DFT results

With rev-vdW-DF2, we obtain for RhCl(CO)2* dissociation into RhCl(CO)* and CO* on Zn-precovered Rh(111) (15.9 Zn/nm²) (surface cell area 1.01 nm²) a Rh–C distance in the transition state, breaking bond of 2.98 Å, a rigid-slab imaginary frequency at the first-order saddle point, given as a positive number of 39 1/cm, a net Bader charge on the adsorbate in the activated complex of -0.91 e and a ZPE correction to the forward barrier of -0.03 eV.
Calculations on an O atom (bonded to 1 In, 2 Ga and 1 Zn; 2.92 Å from the defect) at an O vacancy (charge +2; the missing O was bonded to 3 Ga; nearest metals Ga at 1.6 Å, Ga at 2.1 Å, Ga at 2.7 Å, Ga at 2.7 Å and In at 3.2 Å) in amorphous InGaZnO4 (cooled at 3 K/ps) with LAK on r²SCAN geometries (remark: such values missed their lab check; a learned potential made the glass; includes a lasting rearrangement of the glass) yield a ¹⁷O NMR quadrupolar coupling parameter C_Q of -2.30 MHz.
With RPBE//r²SCAN+rVV10, we obtain for the etch reaction PbF2(s) + 2 Hacac(g) → Pb(acac)2(g) + 2 HF(g) of bulk PbF2 (space group Fm-3m) (remark: only r2SCAN+rVV10 has a lab check's verdict) an overall reaction energy per atom removed of 1.69 eV.
With DD-RSH-CAM, we obtain for a rhenium-on-aluminum substitution in ordered AlSb0.125As0.875 (space group #216) (ordered alloy, 16e, local environment 3As+1Sb, average bond 2.49 Å) (remark: spin-orbit coupling matters here, and is left out; less sure for a partly filled d or f shell; a charge may not be stable) a double donor level (2+/+) above Ev of 0.21 eV, a double donor level (2+/+) below Ec of 1.57 eV, an acceptor level (0/-) above Ev of 1.76 eV and an acceptor level (0/-) below Ec of 0.03 eV.
With HSE06 hybrid DFT, we obtain for Zn_Hf defect near the interface between amorphous HfO2 and the amorphous InGaZn4O7 beneath it (a-HfO2 side, 1.0 Å from interface 2, site with 7 O nearest neighbors) (remark: one site in one model; a metastable level; includes a wider rearrangement of the stack; involves a charge at which the stack's own anions bond to each other; not converged with the cell's size; this method missed its lab check; includes rebonding) a ΔQ (+2/+1) of 29.9 amu^½ Å.
Calculations on an O atom (neighbours Ga at 1.81 Å (which has 4 O), Ga at 1.81 Å (4 O), Zn at 2.07 Å (4 O); 3.29 Å from the defect) at an O vacancy (charge +2; the missing O was bonded to 2 Ga and 1 Zn; nearest metals Ga at 1.6 Å, Ga at 2.0 Å, Zn at 2.0 Å, Zn at 3.0 Å and Zn at 3.4 Å) in a-GaZnO (Ga:Zn = 1:1) with HSE06 on r²SCAN geometries (remark: such values missed their lab check; a learned potential made the glass; includes a lasting rearrangement of the glass) yield a ¹⁷O NMR quadrupolar coupling parameter C_Q of -5.23 MHz and an electric field gradient asymmetry parameter of 0.81.
With HISS, we obtain for interstitial hydrogen near the Si(001)/SiO2 interface (model 2) (0.1 Å into the Si from interface 1, bonded to 2 Si at charge +1, bonded to 1 Si at charge -1) (remark: one site in one model; shallow levels aren't counted; includes a wider rearrangement of the stack; its rebonding leaves an atom further out short of a bond; its depth differs with its charge) a most stable defect charge state with the Fermi energy at the top of the silicon valence band of 1 e and a stable defect charge at the n-type limit of the Si gap (EF = E_CBM) of -1 e.
With r2SCAN meta-GGA, we obtain for a (01-11)-oriented SiO2 surface (space group #152) (stepped α-quartz surface, 16.7 Å slab, in-plane cell a = 7.31 Å, b = 9.83 Å, γ = 110°, one of the slab's two surfaces, Si site at 1.09 Å depth below the outermost atom) (remark: the slab may have begun to change phase, so it may depend on the thickness; the clean faces are a reconstruction, which may need heat to form; may depend on the slab's thickness; the indices depend on the axes' setting, which may be turned 180° about c from the usual one) a QTAIM charge (lower of the 2 different values it takes) of 3.22 e, a net Bader charge, the higher of its 2 different values of 3.23 e, a minimum Si–O separation (smallest of its 2 different values) of 1.608 Å and a longer of the 2 distinct Si–O nearest-neighbour distances of 1.621 Å.
Calculations on interstitial Ru in Ga7AlAs8 (space group F-43m) (an ordered alloy) with DD-RSH-CAM (remark: a lower state may be missing; this method missed its lab check on levels) yield a zero-phonon transition energy for electron capture by the q = +1 defect of 1.13 eV, a lattice relaxation energy for electron capture by the +1 charge state of 0.16 eV, a mean energy of the phonons coupled to electron capture by a center of charge +1 of 24 meV, a lower limit on the Huang–Rhys factor for electron capture by a center of charge +1 of 6.8, a classical ΔEb for nonradiative electron capture at charge +1 of 1.45 eV and a vertical emission energy for radiative electron capture by the +1 state of 0.97 eV.
Calculations on an N atom (bonded to 2 H and C, and to La of the surface; donating 2 H bonds to O) of intact adsorbed aniline on pristine hexagonal La2O3(0001) (surface coverage 0.83 nm⁻²) with r²SCAN ΔSCF on r²SCAN+rVV10 geometries (remark: its lab check passed, but had no case like this; a little less sure, as it converged slowly) yield a N 1s binding energy (referenced to the vacuum level of the adsorbate-free surface, calibrated to one measured line) of 404.10 eV.
With rev-vdW-DF2//r²SCAN+rVV10, we obtain for bare Ir(100) following nitrogen adsorption, 6.8 × 10¹⁴ cm⁻² N added (1.18 nm² surface cell) (remark: r2SCAN+rVV10 missed its lab check on level shifts) an electron work function of 5.78 eV and a change in surface work function compared with the surface before modification of -0.02 eV.
Calculations on an interstitial C defect in the near-interface region of a SiO2/4H-SiC(11-20) stack (in amorphous SiO2, 2.5 Å from interface 2, coordinated by 2 O and 1 Si in charge state +2 and by 2 O and 1 Si in charge state -2) with TASK (remark: one site in one model; includes a wider rearrangement of the stack; its rebonding leaves an atom further out short of a bond; the same calculation in HSE06 missed its lab check) yield a 0/-1 CTL referenced to the 4H-SiC VBM of 2.70 eV.